Calculated properties

Compound & Space group & System & Method & Result \\
\hline
trigonal BaZnS$_{2}$ & P3m1 & - & r2SCAN & ε$_{∞}$ (r2SCAN) 5.33 \\
rhombohedral FeCrS$_{3}$ & R3c & - & r2SCAN & highest magnetic moment on any atom 3.52 μB; magnetization 0.00 T; energy of the lowest non-ferromagnetic order relative to the ferromagnetic state -132 meV per magnetic atom \\
Ba3FeN3 & P63/m & double counting: following, kelvin: 600 & PBEsol+DMFT at 600 K, paramagnetic & paramagnetic DMFT band gap 0.0 eV; long-lived local magnetic moment (DMFT) 2.0 μB; instantaneous on-site magnetic moment m$_{inst}$ (DMFT) 2.40 μB \\
orthorhombic MnVO$_{4}$ & Pnc2 & - & HSE06 & calculated bandgap 0.0 eV \\
rhombohedral Pt$_{3}$Au$_{2}$Ga$_{6}$Al$_{4}$ & R-3m & - & r2SCAN & incompressibility 119 GPa; shear modulus μ 22 GPa; modulus of elasticity 62 GPa \\
Na2RuSbO6 & R-3 & - & r2SCAN & mass density 4.80 g cm⁻³; decomposition energy (negative if stable) 1 meV/atom; E$_{coh}$ 4.40 eV atom⁻¹ \\
PdI2Br & C2/c & - & r2SCAN+rVV10 & net magnetization 0.0 μB per atom \\
Ba4Mo9S22 & P1 & - & r2SCAN+rVV10 & net magnetization 0.0 μB per atom \\
triclinic Li$_{3}$Co$_{3}$Te$_{2}$O$_{12}$ & P-1 & - & the learned potential PET-OMATPES, at its own relaxed structure and not DFT's & MLIP-relaxed volume 9.61 A^3/atom; ML-potential energy of formation for structures optimised with the same potential -1.461 eV atom⁻¹; formation energy with respect to competing phases, with relaxations and energies from the same ML interatomic potential 30 meV/atom \\
monoclinic (C$_{6}$O$_{2}$Cl$_{4}$)(Cl$_{2}$) & P2$_{1}$/c & - & r2SCAN+D4 & net magnetization 0.0 μB per atom \\
NiAs-type CrSe & P63/mmc & - & r2SCAN & E$_{f}$ -0.7 eV atom⁻¹ \\
cubic Ba$_{2}$CrTaO$_{6}$ & Fm-3m & - & r2SCAN+U & E$_{f}$ -3.2 eV atom⁻¹ \\